* Fe3NiSb4 (P2/m, no. 10): PBEsol (remark: doubtful) mean first-shell distance ⟨R⟩ for the Sb site 2.697 angstrom